Computed values

Compound & System & Theory & Remark & Result \\
\hline
TiN(100) (bare) versus OH-terminated a-HfO$_2$ at 6.7 per nm² & initial uptake of tetrakis(dimethylamido)hafnium after the inhibitor pyridine (100 Pa; a layer with a one-molecule gap in each cell wherever it stays), precursor at 10 Pa & transition-state theory on rev-vdW-DF2//r2SCAN+rVV10 (no better than guessing on published processes) & this method missed its lab check on sticking probabilities; first steps on ideal surfaces, not a film's selectivity; one patch of a glass that a learned potential made; this approach missed its lab check on selectivity; uptake on TiN(100) is rough & log₁₀ of the uptake selectivity ratio, TiN(100) over HfO$_2$, at 150 °C -33.8; log₁₀ of the uptake selectivity ratio, TiN(100) over HfO$_2$, at 250 °C -29.6; log₁₀ of the uptake selectivity ratio, TiN(100) over HfO$_2$, at 350 °C -26.5 \\
gaseous TiMe(NMe2)3 & - & PBE0-D3(BJ) & - & electric dipole moment 1.37 D; E(HOMO) -6.16 eV; calculated HOMO-LUMO separation 5.76 eV; zero-point energy (ZPE) 733.6 kJ/mol; standard molar entropy at 298 K 555 J/(mol K); harmonic wavenumber of the most intense infrared absorption 2973 cm-1 \\